DFT results

compound	space group	case	theory	result
Au2CuSn3	Cmc21	-1% biaxial strain in the (001) plane	PBE	d_max from Au to its first coordination shell 2.971 Å; strain perpendicular to the (001) plane 0.696 %
CoAuIn2	Cmmm	+3% biaxial strain in the (100) plane	PBE	d_max from Au to its first coordination shell 2.929 Å; strain perpendicular to the (100) plane -1.986 %
AuSn₂Sb₂	No. 41	-1% equibiaxial strain in (001)	PBEsol	d_max from Au to its first coordination shell 2.913 Å; strain perpendicular to the (001) plane 1.241 %
AgAuTe	No. 63	uniaxial strain ε = -3% along [001]	PBEsol	d_max from Au to its first coordination shell 2.932 Å; avg. transverse strain εT 0.407 %
Sr3Ca3Au2ZnHg	Amm2	-1.2% biaxial strain in the (001) plane	PBEsol	d_max from Au to its first coordination shell 3.414 Å; strain perpendicular to the (001) plane 1.233 %
ThAu	No. 63	+1% equibiaxial strain in (001)	r2SCAN	d_max from Au to its first coordination shell 3.316 Å; strain perpendicular to the (001) plane -1.196 %
AuAg₃In₃Ga	No. 38	-2% equibiaxial strain in (010)	PBE	d_max from Au to its first coordination shell 3.244 Å; strain perpendicular to the (010) plane 3.442 %
AuCu₃Sn₄	No. 10	uniaxial strain ε = +1.5% along [100]	PBEsol	d_max from Au to its first coordination shell 2.812 Å; avg. transverse strain εT -0.407 %
Ir₂Au₂Ga₃Al₃	No. 6	uniaxial strain ε = +1.6% along [001]	LDA	d_max from Au to its first coordination shell 3.184 Å; avg. transverse strain εT -0.488 %
AuSn₂	No. 61	+0.75% equibiaxial strain in (001)	PBE	d_max from Au to its first coordination shell 2.888 Å; strain perpendicular to the (001) plane -0.851 %
AuAg₂Cu₂In₇	No. 3	-3% equibiaxial strain in (001)	r2SCAN	d_max from Au to its first coordination shell 3.728 Å
AuSn₈Sb	No. 21	-0.75% equibiaxial strain in (001)	PBE	d_max from Au to its first coordination shell 2.935 Å; strain perpendicular to the (001) plane 0.833 %
AuAg₂CuIn₁₂	No. 25	-0.8% equibiaxial strain in (100)	r2SCAN	d_max from Au to its first coordination shell 2.985 Å; strain perpendicular to the (100) plane 0.854 %
PdAuBi₈	No. 21	-	r2SCAN	d_max from Au to its first coordination shell 3.140 Å
AgAu₂	No. 71	-1.5% equibiaxial strain in (001)	PBEsol	d_max from Au to its first coordination shell 2.947 Å; strain perpendicular to the (001) plane 2.000 %
PdAuSn₈	No. 21	-0.75% equibiaxial strain in (001)	PBE	d_max from Au to its first coordination shell 2.938 Å; strain perpendicular to the (001) plane 0.611 %
AuSbV₂O₇	No. 5	+1.5% equibiaxial strain in (001)	PBEsol	d_max from Au to its first coordination shell 2.010 Å; strain perpendicular to the (001) plane -0.783 %
Au₃CuSn₄	No. 10	uniaxial strain ε = -1.5% along [001]	r2SCAN	d_max from Au to its first coordination shell 2.966 Å; avg. transverse strain εT 0.586 %
PdAuAg2	Pmm2	-1% biaxial strain in the (001) plane	PBEsol	d_max from Au to its first coordination shell 2.840 Å; strain perpendicular to the (001) plane 1.052 %
AuSn₄	No. 68	uniaxial strain ε = +1.2% along [001]	LDA	d_max from Au to its first coordination shell 2.867 Å; avg. transverse strain εT -0.396 %
AuCuSn₂	No. 12	uniaxial strain ε = -2% along [001]	PBE	d_max from Au to its first coordination shell 2.869 Å; avg. transverse strain εT 0.539 %
CuIn₄AuSn₄	No. 5	+1.5% equibiaxial strain in (001)	PBEsol	d_max from Au to its first coordination shell 2.919 Å; strain perpendicular to the (001) plane -1.271 %
Au₄Ag	No. 12	uniaxial strain ε = +0.5% along [010]	PBEsol	d_max from Au to its first coordination shell 2.901 Å; avg. transverse strain εT -0.212 %
Au₃Ag₃Sn₂	No. 38	-2.4% equibiaxial strain in (001)	PBE	d_max from Au to its first coordination shell 3.138 Å; strain perpendicular to the (001) plane 3.623 %